Computed values

RuB2 (Pmmn), S substituting for B, 1 in 16 / r2SCAN / lattice parameter along the a axis: 2.928 Å / b lattice parameter: 4.711 Å / c lattice constant: 4.070 Å / average distance from the dopant site to its 3 nearest neighbors: 2.097 Å / relative variation of the volume per atom: 4.191 %
ordered AlP0.8Sb0.2 (Cm), gallium on the aluminum site (Ga_{Al}) (site 5 of 5), 1 in 25 / HSE06 (remark: doubtful: it includes the strain energy of another functional's geometry) / substitution energy E_sub: 0.26 eV
FrAt (Pm-3m) / r2SCAN / calculated band-gap energy: 3.17 eV
CaPtPdGa2 (I-4m2) / r2SCAN / lattice parameter along the a axis: 4.205 Å / c lattice constant: 10.54 Å
MoCrC (P3m1) / PET-OMat-S (machine-learned potential) / heat of formation: -0.10 eV atom⁻¹
TaNbSn2S4Se4 (P-1) / HSE12s / density of states N(E) averaged over approximately EF ± 0.4 eV: 0.297 states/eV per atom
CoPd4Al5 (101) surface (P4/mmm), 8.7 Å film / HSE12s (remark: doubtful: it includes the strain energy of another functional's geometry) / surface energy γ: 1.96 J/m2
VNiP (P-62m), selenium on the phosphorus site (Se_{P}) (3-fold site), 1 in 9 / HSE06 / density of states N(E) averaged over approximately EF ± 0.4 eV: 0.349 states/eV per atom
lanthanum diselenide (100) surface (Immm), 4.3 Å film / HSE06 (remark: doubtful: it includes the strain energy of another functional's geometry) / surface energy γ: 0.49 J/m2
ordered Cs0.4Li0.6I (C2/m), tellurium on the iodine site (Te_{I}) (3-fold site), 20% Te / r²SCAN+D4 / net μ_spin per cell: 1 Bohr magnetons / largest single-site spin moment (m_max): 0.490 Bohr magnetons
Mo8Ru (110) surface (I4/mmm), 6.6 Å film / r2SCAN / mean nearest-neighbour (NN) spacing: 2.644 Å / extent of the slab's atomic coordinates along the surface normal: 4.318 Å / shortest interatomic distance d_min: 2.632 Å
Ti4NbAl5 (Cm), silicon on the aluminum site (Si_{Al}) (next to 6 Al, 2 Nb and 4 Ti), 1 in 15 / PBEsol / density of states N(E) averaged over approximately EF ± 0.4 eV: 0.767 states/eV per atom
La2Co2Ge2N (010) surface (C2/m), 3.9 Å film / r2SCAN / surface energy γ: 1.41 J/m2
SnPb4Se5S (C2/m) / PBEsol / heat of formation: -0.38 eV atom⁻¹
MoSiGe (I4mm) / r2SCAN / ρ_calc: 7.671 g/cc / mean nearest-neighbour (NN) spacing: 2.614 Å / avg. distance from Si to its 10 NNs: 2.665 Å
Pt3AgCu8 (C2/m) / PBEsol / density of states N(E) averaged over approximately EF ± 0.4 eV: 0.446 states/eV per atom / shear modulus (VRH average): 57.52 GPa / E_VRH: 156.9 GPa / Poisson's ratio (Voigt–Reuss–Hill average): 0.364 / longitudinal wave velocity of the polycrystalline aggregate: 4.547 km s⁻¹ / transverse sound velocity vt of the polycrystalline aggregate: 2.102 km s⁻¹
Al7P4As3 (Cm) / HSE12s / calculated widest DOS gap near the Fermi level EF: 2.089 eV / calculated energy gap between occupied and unoccupied states: 2.089 eV
Cu2SnTe3 (Cm), magnesium on the copper site (Mg_{Cu}), 1 in 10 / r2SCAN / density of states N(E) averaged over approximately EF ± 0.4 eV: 0.287 states/eV per atom
Zr5Ru4Ni (P4/mmm), (101) surface, 9.5 Å film / HISS (remark: doubtful: it includes the strain energy of another functional's geometry) / surface energy γ: 2.61 J/m2
TiRh2Sn (I4/mmm), neutral tin-on-titanium antisite defect (Sn_{Ti}), 32-atom cell / r²SCAN+SOC (remark: doubtful: the average over energy may be far from the value at the Fermi level itself, and can even change the other way) / density of states N(E) averaged over approximately EF ± 0.4 eV: 0.534 states/eV per atom
AgSeO3 (P-1), sheet, 1 layer / rev-vdW-DF2 / IP: 6.79 eV
In2Al2P3Sb (Cm) / PET-MAD-S 1.6 (machine-learned potential) / cell volume per atom: 24.9 A^3/atom
Fe3Al2B2 (Cmmm) / HSE12 / net spin moment: 0.62 μ_B/atom
Si8C7Ge (Amm2), neutral germanium-on-silicon antisite defect (Ge_{Si}) (site 1 of 4), 32-atom cell, from the pure elements / PET-OMat-S (machine-learned potential) / E_f: 0.93 eV